| compound | space group | system | method | remark | result |
|---|---|---|---|---|---|
| the transition state of the gas-phase protolysis MoH2(EtCp)2 + CH3OH → MoH(CH3O)(EtCp)2 + H2 | - | singlet path | ωB97X-D3(BJ) | - | r_H–H (bond being formed) 0.93 Å; forming H···H Mayer bond order 0.62 |
| N_ad on ZrSi2(021) (Si termination) | - | axes c < a < b, the most weakly bound atom of an adsorbed layer of 9.8 N atoms/nm² (6 per cell), with the others left on the surface, most stable site | rev-vdW-DF2 | the layer reconstructs the surface, and other reconstructions may be lower | lowest of the three N normal-mode frequencies in a rigid host 298 cm⁻¹; vibrational wavenumber of N in the frozen host (intermediate mode of three) 405 cm⁻¹; highest of the three vibrational frequencies of N (host atoms fixed) 752 cm⁻¹ |
| amorphous Ga-Zn oxide (Ga:Zn = 1:5) | - | Zn atom (bonded to 4 O; 3.50 Å from the defect) at an O vacancy holding two H (charge +2; as one H on metal and a hydroxyl; the missing O was bonded to 4 Zn; nearest metals Zn at 1.9 Å, Zn at 2.0 Å, Zn at 2.4 Å, Zn at 2.7 Å and Zn at 3.5 Å) | HSE06 on r2SCAN geometries | such values missed their lab check; a learned potential made the glass; the sign means little, as η is near 1 | ⁶⁷Zn quadrupole coupling constant (C_Q) -14.4 MHz |
| H at the Σ3 (112)[1-10] symmetric tilt grain boundary (coherent twin) in bcc W | - | interstitial, 8.13 solute atoms per nm² | LAK + Landauer transport | the same calculation in r2SCAN missed its lab check on pure metals' clean boundaries; may not be converged | ΔRA relative to the clean boundary 0.030 fΩ m²; specific resistance (resistance × area) 1.13 fΩ m²; average reflection probability R 45.3 %; Landauer conductance per unit area 0.4001 ×10¹⁵ S/m² |
| Al(CH3CH(CH2)CH3)3* + RuF5* → Al(CH3CH(CH2)CH3)3F* + RuF4* on the Al/Ru-terminated RuAl(110) surface | - | - | RPBE//rev-vdW-DF2 | this method puts whole depositions too far uphill | reaction energy at infinite separation of the adsorbed species -0.90 eV |
| h-boron nitride | - | (Be_{B} + Be_{B}) complex, at the measured lattice, charge 0, spin 1, about C1 symmetry, nucleus: B with 3 N at 1.44 to 1.46 Å, 3.97 Å from the atom with the most spin | HSE06 hybrid DFT | in a test radical the isotropic part was over 25% off the all-electron value | smallest-magnitude principal value of the ¹¹B hyperfine tensor -6.67 MHz; intermediate-magnitude principal value of the ¹¹B hyperfine tensor -11.0 MHz; principal ¹¹B hyperfine coupling constant with the largest absolute value -12.2 MHz; core-polarization contribution to the ¹¹B isotropic hyperfine coupling constant 1.19 MHz |
| Si(001)-(2×1) slab with the remaining surface sites passivated by hydrogen | - | band of the rock of BH2 bonded to two Si (one mode per cell) at the reacting site after the step BH3(g) → BH2* + H* (at neighbouring atoms of two dimers in one row (bare Si and bare Si)), 2.4 nm² surface cell | r2SCAN+rVV10 | the product may have lower forms | harmonic normal-mode frequency 595 cm⁻¹; harmonic vibrational frequency upon H-to-D isotopic substitution 485 cm⁻¹ |
| reaction Ru(C6H6)(chd)* → Ru(chd)* + C6H6* on Ru(10-15) precovered with 5.9 O per nm² | - | 1.69 nm² cell, chd: 1,3-cyclohexadiene | harmonic transition-state theory on rev-vdW-DF2 | this method missed its lab check on clean surfaces' barriers; the layer rearranges into a higher form than its reference, and a lower one may exist; the search may have missed a lower arrangement of the layer; may be too fast, as any rise to the separated fragments isn't counted | decadic logarithm of the reactive sticking coefficient at 300 °C in the absence of blocking by the layer 0.0 |
| corundum (aluminum oxide) | - | Re_{Al}, total spin moment of 1 μB in the +3 charge state and 2 μB in the +2 charge state | DD-r2SCAN | the carrier changes its orbital on the way; such barriers missed their lab check, and real ones can be far lower | Marcus activation energy for hole capture by the defect in charge state +2 0.07 eV |
| 4H-silicon carbide | P63mc | Pt_{Si}, 4H polytype, charge 0, spin 1, on the hexagonal site of Si, about Cs symmetry, nucleus: Pt with 4 C at 2.03 to 2.09 Å, part of the defect and with the most spin | PBEsol on HSE06 geometries | transition-metal guests' couplings missed their lab check; the ground state is unsure; the orbital term is left out, and may be large | b(¹⁹⁵Pt) (A_∥ = a_iso + 2b) -123 MHz |
| rutile titania | P42/mnm | Ni_{Ti}, charge +2, spin 1, about Cs symmetry, nucleus: O with 1 Ni at 1.87 Å and 2 Ti at 1.93 to 2.10 Å, 2.6 Å from the atom with the most spin | DD-PBE0 on HSE06 geometries | a lower, rearranged state exists; the ground state is unsure | ¹⁷O A_iso -4.82 MHz; ¹⁷O anisotropic hfi parameter (A∥ − a)/2 3.08 MHz; ¹⁷O quadrupole coupling constant -7.62 MHz; site spin magnetisation (Voronoi-cell integration) 0.058 electrons |
| decomposition of surface-bound Ir(CH2CHCH2)(CO)3 to surface-bound Ir(CH2CCH2)(CO)3 and H on Ir(211) with 7.7 coadsorbed CO per nm² | - | supercell area of 1.82 nm² | rev-vdW-DF2 | this method missed its lab check on clean surfaces' barriers | transition-state energy referenced to the vapor-phase reactant -2.58 eV; transition-state destabilization relative to the clean surface, both energies referenced to the gas (positive = less stable) 1.36 eV |
| adsorbate-free Au(111) surface | - | ordered monolayer of the phosphonic acid C2H7O3P (R-PO(OH)2 → RPO3H* + ½ H2, R = ethyl), areal density 3.92 nm⁻², 2-molecule supercell | r2SCAN+rVV10 on rev-vdW-DF2 geometries | this kind of calculation missed its lab check; such changes were mostly too negative; without the herringbone reconstruction | ΔWF upon coating -0.61 eV |
| monoclinic hafnium(IV) oxide | - | Tc dopant on a Hf site, charge +1, spin 1, about C1 symmetry, nucleus: Tc with 7 O at 1.93 to 2.15 Å, part of the defect and with the most spin | r2SCAN on HSE06 geometries | transition-metal guests' couplings missed their lab check; the orbital term is left out, and may be large | ⁹⁹Tc Fermi contact coupling -313 MHz; ⁹⁹Tc dipolar hyperfine constant b (A∥ = a + 2b) 35.4 MHz |
| isolated F adatom on 2% biaxially compressed free-standing monolayer 2H-MoS2 | - | - | HSE06 hybrid DFT | such values missed their lab check | donor level (+1/0) above E_v 0.81 eV; donor level (+1/0) below E_c 1.69 eV; vacuum-referenced (+1/0) charge transition level -5.48 eV; acceptor level (0/-1) above E_v 1.39 eV; acceptor level (0/-1) below E_c 1.11 eV; vacuum-referenced (0/-1) charge transition level -4.90 eV |
| p(2×2) asymmetric-dimer model of clean Ge(100) | - | one impact of a neutral 25 eV Ar atom, θ_i = 0° from the normal, aim point 0.1 Å off the topmost Ge, impact parameter b = 0.10 Å (top Ge) and 1.87 Å (Ge, 1.6 Å deep), T_slab = 0 K, depth = 0 at the topmost host atom, positive downward | r2SCAN molecular dynamics | one trajectory, not a mean | instantaneous separation r between the projectile and its nearest neighbour at 1.2 fs 3.87 Å; instantaneous separation r between the projectile and its nearest neighbour at 7.1 fs 3.22 Å; instantaneous separation r between the projectile and its nearest neighbour at 13.1 fs 2.58 Å; instantaneous separation r between the projectile and its nearest neighbour at 19.2 fs 1.95 Å; instantaneous separation r between the projectile and its nearest neighbour at 26.6 fs 1.49 Å; instantaneous separation r between the projectile and its nearest neighbour at 31.3 fs 1.67 Å |
| gaseous Al(EtCp) | - | name: (ethylcyclopentadienyl)aluminium | binary-encounter-Bethe (BEB) theory on G0W0 levels//ωB97X-D3(BJ) | not checked against measurements | k_iz (Maxwellian, T_e = 2 eV) 1.4e-15 m³/s; k_iz (Maxwellian, T_e = 3 eV) 8e-15 m³/s; k_iz (Maxwellian, T_e = 5 eV) 4e-14 m³/s; k_iz (Maxwellian, T_e = 10 eV) 1.7e-13 m³/s |
| MgZnO2 | Pmc21 | W_{Zn}, alloy with ordered site occupancies | r2SCAN meta-GGA | - | closest tungsten–oxygen distance, charge state +4 1.81 Å; off-centre displacement of the W atom at charge +4 0.27 Å; closest tungsten–oxygen distance, charge state +2 1.94 Å; off-centre displacement of the W atom at charge +2 0.31 Å; closest tungsten–oxygen distance, charge state +1 1.94 Å; off-centre displacement of the W atom at charge +1 0.32 Å |
| model 2 of the a-HfO2/a-SiO2 interface with a nearby O vacancy and added F | - | 0.3 Å deep in a-HfO2, measured from interface 1 | HSE06 hybrid DFT | one site in one model; not checked against measurements | E_bind of F (isolated-atom reference, positive = stable against loss of the atom), same charge +1 with and without the atom 6.75 eV; detachment energy of fluorine as a free atom when the Fermi level lies at the conduction band edge of amorphous HfO2 3.82 eV |
| Ta(CH3)3(NH)Cl2* dissociation into Ta(CH3)2(NH)Cl2* + CH3* on the nitrogen-terminated (10-11) surface of ε-TaN | - | - | optB88-vdW//rev-vdW-DF2 | the same calculation in rev-vdW-DF2 missed its lab check | activation energy (E_a) relative to the adsorbed reactant state 0.10 eV |
| bixbyite scandia | - | (Al_{Sc} + Al_{Sc}) complex, charge +1, C1 symmetry, atom: the defect's Al with the longer distance to its nearest O, with 6 O as neighbours | r2SCAN meta-GGA | - | on-site force constant along the stiffest axis (all other atoms fixed) 17.6 eV/Å²; second-largest eigenvalue of the single-atom Hessian (all other atoms frozen) 13.0 eV/Å²; minimum principal value of the onsite force-constant tensor Φ_ii (all other atoms clamped) 9.92 eV/Å² |
| [TiF3(OH)(H2O)2]⁻(aq) | - | spin-1/2 octahedral complex | B3LYP-D4/C-PCM with no outer waters | - | O-H bond distance (most positive H) 0.971 Å; zero point energy E_ZP 173.2 kJ mol⁻¹; coordination number of the Ti center 6 |
| elementary step CH3CH2I* + * → C2H5* + I* on Cu(111) | - | - | harmonic transition-state theory on r2SCAN+rVV10//rev-vdW-DF2 | the same calculation in rev-vdW-DF2 missed its lab check on barriers; a structure isn't fully relaxed | log₁₀ of the forward rate constant k_f (s⁻¹) at 200 °C 13.0; log₁₀ of the forward rate constant k_f (s⁻¹) at 300 °C 13.1; log₁₀ of the forward rate constant k_f (s⁻¹) at 400 °C 13.1; common logarithm of the rate constant of the back reaction in s⁻¹ per site, at 300 °C and unit coverages 4.1; log10 of the fraction of gas-phase collisions with the surface that lead to reaction at 300 °C 0.0 |
| second intermediate species formed when an aqueous OH⁻ ion breaks the silicon–germanium bond of the SiGe model compound SiH2(GeH3)-GeH3 | - | 6 further explicit waters, etchant at 1 mol/L, associative path; at this point: with the bond broken and a new group on the center | B3LYP-D4/C-PCM | - | Si–Ge(leaving group) distance 4.304 Å; d(Si–O) of the new bond 1.668 Å; angle θ between the newly formed bond and the bond to the leaving group (LG) 42 deg |